## H interstitial in amorphous In-Sc-O (In:Sc = 5:1)
HISS results
remark: a learned potential made the glass; not checked against measurements; some of its traps are shallow in r2SCAN, and may ionise in a larger cell
std. dev. across sites of the relative energy of OH with two neighboring trapped electrons vs. the hydride (charge -1): 0.55 eV